Computed values

Within M06-HF, Pb2Cd2Se3Te in Pm is found to have a calculated E_g (direct) of 6.414 eV.
ordered Cs0.5Li2.5Bi in #156 was studied in HSE03, where its calculated E_g (direct) equals 0.200 eV.
Within PBEsol, ordered Mg0.75Zn0.25O in #187 (P = 6 GPa) is found to have a calculated band-gap energy of 2.47 eV.
PdSO4 in #15 was studied in r²SCAN (remark: doubtful: it relaxed to a cell whose proportions differ from the given one's by over 8%), where its mean atomic volume equals 14.2 Å³/atom.
Lu5In in #123 was studied in r²SCAN, where its ΔE_f equals -0.16 eV atom⁻¹.
Within HSE06, Sr2GaSi3 in #25 is found to have a ΔE_f of -0.38 eV atom⁻¹.
Within mBEEF, RbInPH in #186 is found to have a calculated band-gap energy of 1.76 eV.
Within r²SCAN, CaScTeSe in #160 is found to have an intrinsic resistivity at 300 K of 44.5 μΩ·cm.
Within B3LYP, GaAlPBi in #25 is found to have a mean atomic volume of 26.8 Å³/atom.
Within PBEsol, PbCrF6 in #148 is found to have a net magnetization of 0.25 μB per atom.
ordered CdGeP0.5As1.5 in #5 was studied in r²SCAN, where its compression modulus equals 64 GPa.
Within r²SCAN, LaPt4Al3 in #166 ((11-20) plane strained biaxially by +0.75%) is found to have a mean density of states in a window of roughly ±0.2 eV centred on E_F of 0.252 states/eV per atom, a total energy per atom referenced to zero strain of 1.328 meV atom⁻¹ and an average in-plane stress (tensile positive) of 1.594 GPa.
Within vdW-DF-cx, PdPtGe in #216 is found to have a mean density of states in a window of roughly ±0.2 eV centred on E_F of 0.502 states/eV per atom and an average Fermi velocity of 6.017 10⁵ m/s.
PbZn4S2Se3 in #160 was studied in PBEsol, where its CBM effective mass equals 0.94 m_e.
NbMnRuIr in #216 ((111) plane strained biaxially by +1%) was studied in r²SCAN (remark: without LO-TO splitting), where its highest phonon wavenumber at q = 0 (without LO–TO splitting) equals 237 1/cm.
Within PBEsol, Cd2Zn3Se4Te in Imm2 is found to have a ΔE_f of -0.56 eV atom⁻¹.
Ca3Zn3BiSb2H3 in #146 was studied in PBEsol, where its CBM effective mass equals 0.23 m_e.
InSnSb in #186 (uniaxial strain ∥ [0001]: -2.4%) was studied in HSEsol+SOC, where its total energy per atom referenced to zero strain equals 3.483 meV atom⁻¹ and its uniaxial normal stress (compression negative) equals -1.342 GPa.
Within HSE06, ordered Ba2Si0.5Ge0.5O4 in #31 (P = 4 GPa) is found to have a calculated band-gap energy of 6.38 eV.
RbAgZnO2 in I4mm was studied in r²SCAN, where its mean atomic volume equals 18.7 Å³/atom.
WNbAl10 in #149 was studied in HISS, where its calculated band-gap energy equals 0.00 eV.
Within evGW@r2SCAN, Li2CdPbO4 in I-42m is found to have a calculated E_g (direct) of 2.542 eV.
ScInN2 in P3m1 (-4.5% uniaxial strain along [1-100]) was studied in MS-B86bl, where its total energy per atom referenced to zero strain equals 12.32 meV atom⁻¹ and its uniaxial normal stress (compression negative) equals -5.597 GPa.
Within TM, SnPbCl4 in #2 (remark: doubtful: it includes the strain energy of another functional's geometry) is found to have a formation energy referenced to the P21/m phases of PbCl2 and SnCl2 of 3.253 meV atom⁻¹.
ordered Mg0.4Hg0.2Zn0.4O in #160 was studied in PBEsol+D3(BJ) (remark: doubtful: the gap is so narrow that the bands may be crossed or inverted), where its calculated E_g (direct) equals 0.057 eV.
Ba4PtP in #10 ((010) plane strained biaxially by +1%) was studied in PBEsol (remark: without LO-TO splitting), where its highest phonon wavenumber at q = 0 (without LO–TO splitting) equals 208 1/cm.
Within PBEsol, TiNb2Mo in #225 is found to have a compression modulus of 186 GPa.
TaNbMo8 in Cmmm was studied in rev-vdW-DF2, where its mean atomic volume equals 16.0 Å³/atom.
Ca2Rh3In in R-3m was studied in PBEsol+DMFT, where its largest paramagnetic-state d-shell local moment at long times equals 0.085 Bohr magnetons, its largest equal-time local magnetic moment of any d shell equals 1.120 Bohr magnetons and its mass enhancement m*/m equals 1.174.
Within PBEsol, ordered Ba0.5Sr0.5NiO3 in #225 (remark: doubtful: the cell and its end members may not have kept one structure) is found to have a formation energy referenced to the Pm-3m phases of SrNiO3 and BaNiO3 of 5.386 meV atom⁻¹.
Cd2MgSe2Te in Immm (on the lattice of Pb2MgSe2Te) was studied in SevenNet-0 (machine-learned potential), where its min. optical phonon freq. at Γ (imag. as negative) equals -82.44 1/cm.
ordered Hf0.5Ti0.5Ge0.5Si1.5 in #5 was studied in HSE06, where its mean density of states in a window of roughly ±0.2 eV centred on E_F equals 0.276 states/eV per atom.